Calculated properties

ordered Hf$_{0.5}$Zr$_{0.5}$O$_2$ (space group No. 2), $\mathrm{As_{Zr}}$ defect, alloy with ordered site occupancies by r2SCAN with HSE06 band edges (remark: this method missed its lab check) -> max. stable charge state q 1 e, lowest value of q among the stable charge states -1 e
second intermediate in the aqueous cleavage of the Si-O bond of Si(OH)3-OZr(OH)3 (a cluster model of a silicate of Zr) by water (helped by H3PO4), 3 further explicit waters, etchant at 1 mol/L, associative path; at this point: adduct by ωB97M-V/SMD//B3LYP-D4 -> Wiberg bond order between the central Si and the leaving O 0.60, central Si atomic charge (IAO) 1.87 e, net atomic charge of the leaving O from IAO population analysis -0.85 e
wurtzite ZnO (space group P63mc), Se on O's site, neutral, 1e20 defects/cm³ by r2SCAN + T-matrix and Boltzmann transport (remark: this method missed its lab check; the longest shear waves are probably too slow) -> average phonon-defect scattering rate at 0.5 THz due to force-constant changes only 0.015 ns⁻¹, average phonon-defect scattering rate at 1 THz due to force-constant changes only 0.24 ns⁻¹
SiO$_2$/4H-SiC stack with (0001) and (000-1) interfaces, O atom (bonded to 1 H at 0.98 Å and 2 Si at 1.76 Å; 4.2 Å from the defect's centre; 4.3 Å into the amorphous SiO2 from the interface at the Si face (0001) of 4H-SiC) at an O vacancy (charge +2; 3.8 Å into the amorphous SiO2 from the interface at the C face (000-1) of 4H-SiC) in a stack by PBEsol ΔSCF on HSE06 geometries (remark: atoms' shifts narrowly missed their lab check; one small model of the interface; atoms move off their sites; not converged with the cell's size) -> core-level shift (CLS) of O 1s from its mean binding energy inside the pristine (defect-free) amorphous SiO$_2$ 3.68 eV, initial-state term of the O 1s XPS chemical shift, measured from the mean peak position within the amorphous SiO$_2$ layer of the model without the defect 3.58 eV
β-ZrF$_4$ (100) surface, reaction Zr(dmae)* + 3 F* → Zr vacancy + ZrF3(dmae)(g) (dmae = 2-dimethylaminoethoxide) at a top Zr atom (originally bonded to 6 F), cell area 1.54 nm² by r2SCAN+rVV10 (remark: not checked against measurements) -> E$_{des}$ of the etch product 4.28 eV
free pair of neutral magnesium and vanadium atoms, spin-polarized (unrestricted), lowest state found by scalar-relativistic r2SCAN -> mean-square total spin ⟨S²⟩ at a distance of 1 Å 8.85, mean-square total spin ⟨S²⟩ at a distance of 1.1 Å 8.77, mean-square total spin ⟨S²⟩ at a distance of 1.2 Å 8.77, mean-square total spin ⟨S²⟩ at a distance of 1.3 Å 8.77, mean-square total spin ⟨S²⟩ at a distance of 1.4 Å 8.90, mean-square total spin ⟨S²⟩ at a distance of 1.5 Å 8.96
Al substituting for Ni at the coincidence interface of NiAl(110) with bcc Ta(110), substituting on the most compressed Ni site, one antisite atom per 0.70 nm², matched at 2:3 surface cells, rotated by 0°, Ta strained by 0.1% and 0.1% by r²SCAN (remark: not checked against measurements; an idealized interface, with no sites tried inside the Ta) -> ΔE$_{seg}$ from a substitutional site in bulk NiAl (negative = attractive) 0.05 eV
clean RuAl(110), C atom (bonded to H and 2 C, and to Ru of the surface) of intact adsorbed Ru(EtCp)2, adsorption density 1.00 nm⁻² by r2SCAN on r2SCAN+rVV10 geometries (remark: partly dissociated, with a bond stretched by over 18%; at best metastable, as a reacted form is lower) -> Bader charge on C in the ground state -0.31 e, final-state Bader charge of C, including the core-hole charge -1.28 e, extra electrons in the adsorbate's Bader volumes with the core hole relative to the ground state (overestimate of charge transfer) 0.84
gaseous Ge2⁺, cation of: digermanium by ωB97M-V//ωB97X-D3(BJ) -> ground-state 2S + 1 value 4
[Ti(H$_3$SiO$_4$)(OH)(H$_2$O)$_4$]²⁺ in aqueous solution, octahedral, singlet, ligand bound by 1 O, protonated at O ×3; ligand, in any protonation state: silicate by B3LYP-D4/C-PCM with no outer waters -> O–H bond length for the most positively charged H 0.973 Å, zero point energy E$_{ZP}$ 419.9 kJ/mol, Ti coordination number 6
c-silicon, $\mathrm{Y_{Si}}$ defect by DD-RSH-CAM (remark: this method missed its lab check) -> max. stable charge state q 1 e, lowest value of q among the stable charge states -1 e
antipolar Pbca phase of Hf$_{0.5}$Zr$_{0.5}$O$_2$ with Al substituted on 6.25% of the cation sites and 1.56% of the O sites vacant for charge compensation, coherent with the (111) plane of the polar phase at +1% biaxial strain, in its own most stable orientation, one SQS supercell (Hf$_{15}$Zr$_{15}$Al$_2$O$_{63}$) by r2SCAN+rVV10 -> effective coordination number around O 3.3, mean bond distance of O to its bonded neighbours 2.122 Å